DFT results

crystal, case, method, remark, "min. nonbonded d(F···Ti), F in adsorbate, Ti in surface [angstrom]", largest F-N bond length change upon adsorption [angstrom]
"NF₃ adsorbed at the hydroxylated (001) surface of anatase TiO₂, with a terminal OH density of 4.7 nm⁻²", 0.78 intact molecules per nm², r²SCAN+rVV10, "the real surface's reconstruction is left out; at best metastable, as a reacted form is lower in r2SCAN+rVV10", 3.43, 0.020